compound, method, result
Mo(NH)Br4 adsorbed on the Mo/N-terminated (001) surface of β-Mo2N, rev-vdW-DF2, shortest bond from adsorbate Mo to surface Mo 2.88 Å; shortest bond from adsorbate Br to surface Mo 2.57 Å; shortest bond from adsorbate N to surface Mo 2.00 Å; longest Mo-Br bond length within the adsorbate 2.73 Å; Mo-N bond length within the adsorbate 1.87 Å; N-H bond length within the adsorbate 1.03 Å
adsorbed MoOF3 on Mo(321), rev-vdW-DF2, shortest bond from adsorbate Mo to surface Mo 2.54 Å; shortest bond from adsorbate F to surface Mo 2.09 Å; shortest bond from adsorbate O to surface Mo 2.05 Å; longest Mo-F bond length within the adsorbate 2.15 Å; Mo-O bond length within the adsorbate 2.08 Å
Mo(CO)2 on Si-terminated Mo3Si(110), rev-vdW-DF2, shortest bond from adsorbate Mo to surface Mo 2.54 Å; shortest bond from adsorbate Mo to surface Si 2.60 Å; longest Mo-C bond length within the adsorbate 2.02 Å; C-O bond length within the adsorbate 1.16 Å